We ran DFT-r2SCAN on calcium gold fluoride (CaAu<sub>2</sub>F<sub>8</sub>) [I422] (temperature: 600 K) and found that its lattice thermal conductivity within one 100 nm grain (a) is 0.98 W/(m K), its lattice thermal conductivity within one 100 nm grain (b) is 0.98 W/(m K) and its lattice thermal conductivity within one 100 nm grain (c) is 1.5 W/(m K). When FLaSe [Pnma] (temperature: 300 K) is calculated with r2SCAN+rVV10, the lattice thermal conductivity within one 100 nm grain (a) is 1.6 W/(m K), the lattice thermal conductivity within one 100 nm grain (b) is 4.0 W/(m K) and the lattice thermal conductivity within one 100 nm grain (c) is 1.7 W/(m K). We ran r2SCAN+rVV10 on cesium lithium thorium telluride (Cs<sub>2</sub>Li<sub>2</sub>ThTe<sub>4</sub>) [C2/m] (temperature: 300 K) and found that its lattice thermal conductivity within one 100 nm grain (a) is 0.85 W/(m K), its lattice thermal conductivity within one 100 nm grain (b) is 1.3 W/(m K) and its lattice thermal conductivity within one 100 nm grain (c) is 0.67 W/(m K). When BaGeO<sub>8</sub>V<sub>2</sub> [P-3] (temperature: 600 K) is calculated with DFT-r2SCAN, the lattice thermal conductivity within one 100 nm grain (a) is 1.7 W/(m K), the lattice thermal conductivity within one 100 nm grain (b) is 1.7 W/(m K) and the lattice thermal conductivity within one 100 nm grain (c) is 0.99 W/(m K). When wülfingite (H<sub>2</sub>O<sub>2</sub>Zn) (temperature: 300 K) is calculated with DFT-r2SCAN, the lattice thermal conductivity within one 100 nm grain (a) is 3.5 W/(m K), the lattice thermal conductivity within one 100 nm grain (b) is 3.7 W/(m K) and the lattice thermal conductivity within one 100 nm grain (c) is 3.5 W/(m K). When B-type AlP3O9 [P21/c] (at 600 K) is calculated with DFT-r2SCAN, the lattice thermal conductivity within one 100 nm grain (a) is 1.6 W/(m K), the lattice thermal conductivity within one 100 nm grain (b) is 1.5 W/(m K) and the lattice thermal conductivity within one 100 nm grain (c) is 2.0 W/(m K). We ran r2SCAN+U on HTB-F<sub>3</sub>Fe [Cmcm] (temperature: 600 K) and found that its lattice thermal conductivity within one 100 nm grain (a) is 1.8 W/(m K), its lattice thermal conductivity within one 100 nm grain (b) is 1.7 W/(m K) and its lattice thermal conductivity within one 100 nm grain (c) is 2.3 W/(m K). We ran r2SCAN+rVV10 on rubidium lutetium scandium sulfide (Rb<sub>2</sub>LuScS<sub>4</sub>) [P-3m1] (temperature: 300 K) and found that its lattice thermal conductivity within one 100 nm grain (a) is 3.8 W/(m K), its lattice thermal conductivity within one 100 nm grain (b) is 3.8 W/(m K) and its lattice thermal conductivity within one 100 nm grain (c) is 1.3 W/(m K). We ran DFT-r2SCAN on barium tantalum molybdenum nitride (Ba<sub>2</sub>TaMoN<sub>5</sub>) [Cmc2<sub>1</sub>] (temperature: 600 K) and found that its lattice thermal conductivity within one 100 nm grain (a) is 2.8 W/(m K), its lattice thermal conductivity within one 100 nm grain (b) is 0.79 W/(m K) and its lattice thermal conductivity within one 100 nm grain (c) is 0.88 W/(m K). We ran DFT-r2SCAN on gadolinium titanium oxide (Gd<sub>2</sub>Ti<sub>4</sub>O<sub>11</sub>) [C2/c] (temperature: 300 K) and found that its lattice thermal conductivity within one 100 nm grain (a) is 1.8 W/(m K), its lattice thermal conductivity within one 100 nm grain (b) is 2.8 W/(m K) and its lattice thermal conductivity within one 100 nm grain (c) is 2.3 W/(m K). We ran r2SCAN+U on trirutile F<sub>6</sub>Fe<sub>2</sub>Li [P4<sub>2</sub>nm] (temperature: 300 K) and found that its lattice thermal conductivity within one 100 nm grain (a) is 3.0 W/(m K), its lattice thermal conductivity within one 100 nm grain (b) is 3.0 W/(m K) and its lattice thermal conductivity within one 100 nm grain (c) is 2.3 W/(m K). We ran r2SCAN+rVV10 on cesium yttrium cadmium telluride (CsYCdTe<sub>3</sub>) [Cmcm] (temperature: 300 K) and found that its lattice thermal conductivity within one 100 nm grain (a) is 1.2 W/(m K), its lattice thermal conductivity within one 100 nm grain (b) is 0.43 W/(m K) and its lattice thermal conductivity within one 100 nm grain (c) is 1.0 W/(m K). When silver gallium telluride (AgGaTe<sub>2</sub>) [P-4m2] (temperature: 300 K) is calculated with r2SCAN+rVV10, the lattice thermal conductivity within one 100 nm grain (a) is 1.9 W/(m K), the lattice thermal conductivity within one 100 nm grain (b) is 1.9 W/(m K) and the lattice thermal conductivity within one 100 nm grain (c) is 1.0 W/(m K). When barium calcium chromium oxide (Ba<sub>2</sub>CaCr<sub>2</sub>O<sub>6</sub>) [I4/mmm] (temperature: 300 K) is calculated with r2SCAN+U, the lattice thermal conductivity within one 100 nm grain (a) is 5.5 W/(m K), the lattice thermal conductivity within one 100 nm grain (b) is 5.5 W/(m K) and the lattice thermal conductivity within one 100 nm grain (c) is 1.9 W/(m K). When AsCaMgSbSr [Cmc2<sub>1</sub>] (temperature: 300 K) is calculated with r2SCAN+rVV10, the lattice thermal conductivity within one 100 nm grain (a) is 2.1 W/(m K), the lattice thermal conductivity within one 100 nm grain (b) is 1.2 W/(m K) and the lattice thermal conductivity within one 100 nm grain (c) is 1.7 W/(m K). We ran r2SCAN+U on titanium vanadium oxide (TiV<sub>3</sub>O<sub>8</sub>) [P1] (temperature: 300 K) and found that its lattice thermal conductivity within one 100 nm grain (a) is 6.4 W/(m K), its lattice thermal conductivity within one 100 nm grain (b) is 4.9 W/(m K) and its lattice thermal conductivity within one 100 nm grain (c) is 4.8 W/(m K).